{"compound": "clean Ru(0001) surface", "system": "reaction Ru(tmm)(CO)3 → C7H5O3Ru* + H* (by C-H scission; Ru(tmm)(CO)3 = tricarbonyl(trimethylenemethane)ruthenium) at a full inhibitor layer of bis(dimethylamino)dimethylsilane (bound by SiMe2(NMe2)2 → SiC6H17N2* + ½ H2; 1.9 per nm²), 1.57 nm² cell", "method": "r2SCAN+rVV10", "remark": "an unconfirmed saddle; the inhibitors move aside, over an unknown barrier", "q_Bader of the reacting C atom at the transition state [e]": -0.37, "q_Bader of the reacting H atom at the transition state [e]": -0.06}